Within r2SCAN, HgIr₂O₆ (space group C2/m) is found to have a net magnetic moment μ of 0.0 μB per atom.